| Crystal | Symmetry | Case | Theory | Result |
|---|---|---|---|---|
| thorium oxysulfide(001) | P4/nmm | - | HSE06, with the vacuum from r2SCAN+rVV10 | ionisation energy by HSE06 6.91 eV; electron affinity by HSE06 4.90 eV |
| Tl₂CdO₂Cl₄(001) | C2/m | - | HSE06, with the vacuum from r2SCAN+rVV10 | ionisation energy by HSE06 8.46 eV; electron affinity by HSE06 at the most stable face 5.89 eV |
| gallium monochloride(001) | C2/m | - | HSE06, with the vacuum from r2SCAN+rVV10 | ionisation energy by HSE06 5.06 eV; electron affinity by HSE06 at the most stable face 3.82 eV |
| tungsten trioxide(102) | P2₁/c | against: Si | HSE06, with the vacuum from r2SCAN+rVV10 | ionisation energy by HSE06 9.95 eV; electron affinity by HSE06 6.70 eV |
| TaCoGe(110) | F-43m | - | HSE06, with the vacuum from r2SCAN+rVV10 | ionisation energy by HSE06 5.15 eV; electron affinity by HSE06 3.38 eV |
| LaBi₂O₄I(100) | P4/mmm | - | HSE06, with the vacuum from r2SCAN+rVV10 | ionisation energy by HSE06 5.59 eV; electron affinity by HSE06 3.50 eV |
| YGeCl₅(001) | P2₁/m | - | HSE06, with the vacuum from r2SCAN+rVV10 | ionisation energy by HSE06 6.90 eV; electron affinity by HSE06 1.93 eV |
| Tl₂ICl(110) | P4/mmm | - | HSE06, with the vacuum from r2SCAN+rVV10 | ionisation energy by HSE06 5.84 eV; electron affinity by HSE06 at the most stable face 3.51 eV |
| CuAlGeSe₄(100) | I-4 | - | HSE06, with the vacuum from r2SCAN+rVV10 | ionisation energy by HSE06 6.56 eV; electron affinity by HSE06 at the most stable face 4.51 eV |
| TlBiCl6 | C2/m | (010) surface | HSE06, as a correction to r2SCAN+rVV10 | ionisation energy by HSE06 8.14 eV; electron affinity by HSE06 5.87 eV |
| TlGeON | Pca21 | (010) surface | HSE06, with the vacuum from r2SCAN+rVV10 | ionisation energy by HSE06 5.53 eV; electron affinity by HSE06 at the most stable face 2.06 eV |
| half-Heusler HfPtGe(111) | F-43m | - | HSE06, with the vacuum from r2SCAN+rVV10 | ionisation energy by HSE06 4.46 eV; electron affinity by HSE06 2.94 eV |
| defect chalcopyrite zinc aluminum selenide(100) | - | - | HSE06, with the vacuum from r2SCAN+rVV10 | ionisation energy by HSE06 7.36 eV; electron affinity by HSE06 at the most stable face 3.91 eV |
| ThTeF2 | Pmmn | (011) surface | HSE06, with the vacuum from r2SCAN+rVV10 | ionisation energy by HSE06 5.20 eV; electron affinity by HSE06 at the most stable face 3.08 eV |
| SrTiTeO₆(11-22) | P312 | against: Si | HSE06, with the vacuum from r2SCAN+rVV10 | ionisation energy by HSE06 8.02 eV; electron affinity by HSE06 3.70 eV |
| cadmium pyroantimonate(211) | Fd-3m | against: water | HSE06, as a correction to r2SCAN+rVV10 | ionisation energy by HSE06 7.73 eV; electron affinity by HSE06 5.41 eV |